DFT results

Zn substituting for Ru in amorphous Ru72B28, sample mean, one value per site by PBEsol on r2SCAN geometries (remark: not checked against measurements; a learned potential made the glass; other atoms move most in some hops; some hops end in hardly any well; sites were chosen for an easy hop of the host's atom) => barrier to jump into a neighbouring Ru vacancy 0.47 eV